Calculated properties

## AlLa<sub>5</sub>Mg<sub>4</sub>(110) surface (space group P4/mmm, no. 123), 8.2 Å thick film
BLYP results
remark: doubtful: it includes the strain energy of another functional's geometry
surface energy: 0.65 J m-2

## RuTi<sub>2</sub>(010) surface (space group Cmcm, no. 63), 13.2 Å thick film
BEEF-vdW results
remark: doubtful: it includes the strain energy of another functional's geometry
surface energy: 2.38 J m-2

## CuInSn (space group F-43m), (110) surface, 13.4 Å film
PET-OMAD-S (machine-learned potential) results
surface energy: 0.67 J m-2

## In<sub>3</sub>Zr<sub>2</sub>Sc(010) surface (space group Cmmm, no. 65), 13.3 Å thick film
optB88-vdW results
remark: doubtful: it includes the strain energy of another functional's geometry
surface energy: 1.40 J m-2

## SnAgYTe<sub>3</sub>(110) surface (space group P2<sub>1</sub>/m, no. 11), 7.6 Å thick film
HSE06 results
surface energy: 0.27 J m-2

## GaInZn(001) surface (space group C2/m, no. 12), 6.0 Å thick film
HSE06 results
remark: doubtful: it includes the strain energy of another functional's geometry
surface energy: 0.69 J m-2

## Al<sub>2</sub>Sc<sub>6</sub>O(111) surface (space group Fm-3m, no. 225), 20.2 Å thick film
r²SCAN results
surface energy: 1.42 J m-2

## ZnSnCdO<sub>3</sub>(010) surface (space group P2<sub>1</sub>/m, no. 11), 8.8 Å thick film
TM results
remark: doubtful: it includes the strain energy of another functional's geometry
surface energy: 0.74 J m-2

## GaV<sub>2</sub>C MAX phase(11-20) surface, 5.8 Å thick film
HSE06 results
remark: doubtful: it includes the strain energy of another functional's geometry
surface energy: 2.78 J m-2

## CoY<sub>3</sub>(001) surface (space group Pnma, no. 62), 9.3 Å thick film
HSE06 results
remark: doubtful: it includes the strain energy of another functional's geometry
surface energy: 1.15 J m-2

## TeO<sub>2</sub>(010) surface (space group Fdd2, no. 43), 7.9 Å thick film
r2SCAN+D4 results
surface energy: 0.61 J m-2

## Mn2Rh3Si (space group Cmmm), (010) surface, 6.3 Å film
r²SCAN results
remark: doubtful: it includes the strain energy of another functional's geometry
surface energy: 1.90 J m-2

## AlTi<sub>2</sub>HfN(110) surface (space group Cmcm, no. 63), 8.9 Å thick film
SevenNet-l3i5 (machine-learned potential) results
surface energy: 1.50 J m-2

## MoTaSi(100) surface (space group Pnma, no. 62), 10.2 Å thick film
r²SCAN results
surface energy: 3.14 J m-2

## Sr4Ca3Zn2 (space group C2/m), (010) surface, 6.3 Å film
r²SCAN results
surface energy: 0.50 J m-2

## CuY<sub>2</sub>Te(110) surface (space group Cmcm, no. 63), 7.9 Å thick film
r²SCAN results
surface energy: 1.09 J m-2

## RuCr<sub>4</sub>(100) surface (space group I4/m, no. 87), 6.4 Å thick film
HSE12s results
remark: doubtful: it includes the strain energy of another functional's geometry
surface energy: 3.38 J m-2

## Zr2RuGa3 (space group P63/mmc), (10-10) surface, 13.5 Å film
GGA-PBEsol results
surface energy: 1.66 J m-2

## SnCuSb<sub>2</sub>(110) surface (space group I-42d, no. 122), 4.3 Å thick film
PET-OMAD-S (machine-learned potential) results
surface energy: 0.41 J m-2

## FeMnSi(10-10) surface (space group P-62m, no. 189), 21.8 Å thick film
GGA-PBEsol results
surface energy: 2.75 J m-2

## Al<sub>2</sub>Ga<sub>2</sub>Yb(100) surface (space group I4/mmm, no. 139), 8.3 Å thick film
r2SCAN+SOC results
surface energy: 1.01 J m-2

## SrLaPd2As2 (space group P-3m1), (11-20) surface, 6.5 Å film
GGA-PBEsol results
surface energy: 1.24 J m-2

## PbCl2-type EuCl<sub>2</sub>(010) surface, 6.6 Å thick film
vdW-DF2 results
remark: doubtful: it includes the strain energy of another functional's geometry
surface energy: 0.32 J m-2

## SnSrS<sub>2</sub>(010) surface (space group Cm, no. 8), 11.7 Å thick film
r²SCAN results
surface energy: 0.21 J m-2

## AlIn<sub>4</sub>P<sub>3</sub>Sb<sub>2</sub>(100) surface (space group I-4m2, no. 119), 8.6 Å thick film
HSE06 results
surface energy: 0.57 J m-2

## Hf<sub>2</sub>S(11-20) surface (space group P6<sub>3</sub>/mmc, no. 194), 10.0 Å thick film
GGA-PBEsol results
surface energy: 2.02 J m-2

## AgPt<sub>2</sub>(10-11) surface (space group P-3m1, no. 164), 13.6 Å thick film
optB88-vdW results
remark: doubtful: it includes the strain energy of another functional's geometry
surface energy: 1.73 J m-2

## pyrite-type GeN<sub>2</sub>(001) surface (space group Pa-3, no. 205), 7.0 Å thick film
GGA-PBEsol results
surface energy: 1.84 J m-2

## Li2GeF6 (space group P42/mnm), (100) surface, 9.2 Å film
HISS results
remark: doubtful: it includes the strain energy of another functional's geometry
surface energy: 0.85 J m-2

## WIr2In (space group P4/mmm), (110) surface, 4.0 Å film
SevenNet-0 (machine-learned potential) results
surface energy: 1.57 J m-2

## CdCu<sub>2</sub>SiSe<sub>3</sub>Te(010) surface (space group Cm, no. 8), 4.1 Å thick film
GGA-PBEsol results
surface energy: 0.41 J m-2

## hexagonal Gd<sub>2</sub>O<sub>2</sub>S(10-11) surface, 8.9 Å thick film
r²SCAN results
surface energy: 1.71 J m-2